Calculated properties

According to r2SCAN+rVV10, CsNiGe2Te6 (space group P312, No. 149) has a bulk modulus of 22 GPa.

At the HSE06 hybrid DFT level, Rb2CaSnO4 (space group I-4, No. 82) shows an energy of formation of -1.89 eV/atom.

At the r2SCAN+rVV10 level, RbGaSe3 (space group C2/m) shows a calculated band gap of 1.65 eV.

According to r2SCAN meta-GGA, Zr5Sn4O15(001) (space group P-1, No. 2) has an adsorption energy of H2O by the try's functional of -0.47 eV.

According to RPBE, PdInSn(111) (space group F-43m, No. 216) (slab: large) has an adsorption energy of C by RPBE of 4.59 eV, an adsorption energy of CH3 by RPBE of 0.85 eV and an adsorption energy of C less that of CH3 by RPBE of 3.73 eV.

At the HSE06 hybrid DFT level, Na3VO4 (space group Pmn21, No. 31) shows a calculated band gap of 5.75 eV.

According to derived from a search for surface states (r2SCAN+rVV10), BaIn2Te4 (space group Cccm, No. 66) (remark: may differ on a face or cut of like energy) has a share of the crystal's semilocal gap that the face keeps of 100 %.

At the r2SCAN meta-GGA level, the (20-25) surface of Nb15VMn15Si (space group R3m) (no spin) shows a surface energy of 2.98 J/m2.